formula & symmetry & theory & remark & mixing energy relative to YLuO$_3$ and YAlO$_3$ in the P3m1 structure [meV per atom] \\
\hline
Y$_3$Lu$_2$AlO$_9$ & P31m, trigonal & MACE-MPA-0 (machine-learned potential) & doubtful: the cell and its end members may not have kept one structure & -57.01 \\
Y$_3$LuAl$_2$O$_9$ & P31m, trigonal & PBE & doubtful: the cell and its end members may not have kept one structure & -70.07 \\